Simulation summary

1. Ni$_{3}$CrTe$_{4}$ (P-43m): DFT (r2SCAN) bulk modulus K 44 GPa
2. Fe$_{3}$AlSi$_{2}$(111) surface (P4/mmm), non-spin-polarized: DFT-PBEsol workfunction 4.8 eV
3. Cu2GeTeSe2 (Imm2): derived from HSE06, and from the study of doping limits (r²SCAN+rVV10, against HSE06's band edges) energy span from the hole-doping limit to the electron-doping limit 0.95 eV
4. Sn$_{3}$Mo$_{15}$Se$_{19}$(10-1) surface (P2$_{1}$/m): DFT (r2SCAN) DFT-r2SCAN adsorption energy of atomic hydrogen 0.18 eV